First-principles data

With RPA@PBEsol//r2SCAN+rVV10, we obtain for TiCl4 adsorbed on fluorinated β-Ga2O3(010) with 2.9 terminal and 8.7 bridging F per nm² (associative (non-dissociative) adsorption at 0.73 nm⁻²) (remark: not checked against measurements; the surface is metastable, as it has a lower form) an adsorbate binding energy Eb (more negative = stronger binding) of -1.19 eV. Calculations on the reaction Mo(PhEt)2 → C16H19Mo* + H* (by C-H scission; Mo(PhEt)2 = bis(ethylbenzene)molybdenum) at a full inhibitor layer of (dimethylamino)trimethylsilane (bound by SiMe3(NMe2) → SiC5H14N* + ½ H2; 2.0 per nm²) on clean molybdenum (110) surface (1.54 nm² slab cell, gas phase at 10 Pa) with transition-state theory on r2SCAN+rVV10 (remark: not checked against measurements; an unconfirmed saddle; with estimated vibrations) yield an Arrhenius activation energy of the reaction from the adsorbed state at 250 °C of 0.90 eV, a log10(A / s⁻¹) for the reaction from the adsorbed state at 250 °C of 12.5, a log10 of the forward rate constant from the adsorbed state (s⁻¹) at 250 °C of 3.7 and a log10 of the back-reaction rate constant in s⁻¹ at 250 °C of 1.2. Calculations on N_O in amorphous In-Ga-Zn-O (In:Ga:Zn = 2:1:3) (O site with initial bond lengths O–In = 2.05, 2.28, 2.29 Å and O–Zn = 2.16 Å) with r2SCAN (remark: a learned potential made the glass; not checked against measurements, and a related check on crystals missed; one site in one model) yield an ε(+/−) − Ev of 0.70 eV. Calculations on the reaction Mo(CO)6 → Mo(CO)5* + CO on H-capped silicon (100)-(2×1) surface, one H on each atom of the dimers (cell footprint 1.18 nm²) with r2SCAN+rVV10 (remark: this method missed its lab check on barriers) yield an activation energy from the adsorbed state of 1.44 eV and a transition-state energy referenced to the reactants at infinite separation of 1.03 eV. With r2SCAN on r2SCAN+rVV10 geometries, we obtain for a Ga atom (bonded to 3 Cl, and to O of the surface) of intact adsorbed GaCl3 on SiO2 (amorphous, 4.1 surface OH per nm²) (areal coverage of 0.69 per square nanometer) (remark: one small patch, and a learned potential made the glass; the surface is metastable, as it has a lower form) a Bader atomic charge q(Ga) in the electronic ground state of 1.67 e, a final-state partial charge on Ga from Bader analysis, including the charge of the core hole of 1.99 e and a gain in QTAIM electron population of the adsorbate due to the core hole (exaggerates the charge transfer) of 0.13. With scalar-relativistic MP2, we obtain for the isolated neutral Sc–Ni diatomic system (lowest-energy state found, zero impact parameter, as a function of c.m. collision energy) (remark: not checked against measurements; far from CCSD(T), as second order isn't enough) a r_min(E = 1 eV) of 1.399 Å, a r_min(E = 3 eV) of 1.358 Å, a r_min(E = 10 eV) of 1.260 Å and a r_min(E = 30 eV) of 1.112 Å. With r2SCAN+rVV10 on rescaled rev-vdW-DF2 geometries, we obtain for Hf in place of one Si atom 4.5 Å below the Si-terminated IrSi(011) surface (axes b < a < c) (remark: the same calculation in rev-vdW-DF2 missed its lab check on pure metals; a whole plane shifted sideways, so it may depend on the slab's size) a Hf_Si defect formation energy with chemical potentials from solid Hf and solid Si of 0.33 eV. Calculations on SiF on Pt(111) (1.29 nm² of surface per periodic cell) with RPBE//rev-vdW-DF2 (remark: the surface itself rearranges; at best metastable in rev-vdW-DF2; may be far too high, as forms that rebuild the surface were set aside) yield a Ē_f per adsorbate (θ = 9.3 nm⁻², zero of energy: HF(g), SiH4(g), H2(g)) of -2.20 eV and a Ē_f per adsorbate (θ = 10.1 nm⁻², zero of energy: HF(g), SiH4(g), H2(g)) of -2.03 eV. With HSE06 on r2SCAN geometries, we obtain for V_N at the I1 basal-plane stacking fault on (0001) in GaN (gallium mononitride) [P63mc] (charge state +1) (remark: not checked against measurements) a dopant segregation energy at the site closest to the fault plane, taken from the side of the polar fault with the lower dopant energy, negative values meaning segregation is favored of 0.036 eV and a minimum segregation energy over sites near the planar fault, for the side of the polar fault on which the defect has the lower energy, negative if bound to the fault of -0.005 eV. Calculations on S_ads on free-standing monolayer puckered GeS with rev-vdW-DF2 (remark: an unsure charge correction; such values missed their lab check) yield an ε(2+/+) − Ev of -0.69 eV, an Ec − ε(2+/+) of 2.34 eV and a vacuum-referenced (+2/+1) charge transition level of -5.84 eV. With ωB97M-V//r2SCAN+rVV10, we obtain for AlCl3 adsorbed on fluorinated MgO(111), with 13.1 bridging F per nm² (associative (non-dissociative) adsorption at 1.09 nm⁻²) (remark: not checked against measurements; counts from the monomer, though the vapour can be largely dimers) an adsorbate binding energy Eb (more negative = stronger binding) of -0.62 eV. With HSE06-D3(BJ)//r2SCAN+rVV10 with a ωB97M-V cluster correction, we obtain for the etch step (*N)2(*NH)SiF + CH3F(g) → (*N)2SiF2 + *NH(CH3) (CH3F breaking the Si-N back bond (to *NH)) on (0001)-oriented β-Si3N4 capped with F and NH at respective areal densities of 6.0 and 6.0 per nm² (computational cell spanning 1.50 nm² in the surface plane) (remark: r2SCAN+rVV10 missed its lab check on barriers; a lower path may exist) an activation barrier relative to the adsorbed reactants of 3.97 eV, a ΔE‡ measured from the separated reactants of 3.65 eV, a reverse activation barrier measured from an intermediate state of 2.51 eV and an overall barrier height (largest energy of any state relative to any preceding state) of 3.97 eV. With r2SCAN + T-matrix and Boltzmann transport, we obtain for F in an interstitial position in zincite (zinc monoxide) (charge state -1, free-carrier scattering neglected, defect concentration 1 × 10²⁰ cm⁻³, directionally averaged) (remark: this method missed its lab check on dopants that give free carriers; the defect's scattering is probably a little low) a phonon thermal conductivity degradation (T = 300 K) of 24 % and a defect-induced thermal resistivity at room temperature of 6.4 m K/kW. Calculations on H at an interstitial site in amorphous In-Ga-Zn oxide (In:Ga:Zn = 1:3:2 at. ratio) (168-atom cell, configuration 3) with DD-PBE0 + transition-state theory with r2SCAN prefactors (remark: a learned potential made the glass; the activation energy is too high, to judge by measurements) yield a log10 D (cm²/s) at 100 °C, q = +1 of -24.7, a log10 D (cm²/s) at 200 °C, q = +1 of -19.8, a log10 D (cm²/s) at 300 °C, q = +1 of -16.6 and a log10 D (cm²/s) at 400 °C, q = +1 of -14.3. Calculations on wurtzite AlN with 25% B on the cation sublattice, the B atoms filling neighboring basal planes in turn (unstrained Al36B12N48 supercell) with r2SCAN yield a stiffened longitudinal acoustic velocity along c of 11.84 km/s. Calculations on an In atom (bonded to 6 O at 2.10 to 2.25 Å) in am-In2O3 (defect-free, melt-quenched sample 4) with r2SCAN (remark: such values missed their lab check, which had only other elements; a learned potential made the glass) yield a ¹¹⁵In nuclear quadrupole coupling constant (C_Q) of 120 MHz and an electric field gradient asymmetry parameter of 0.41.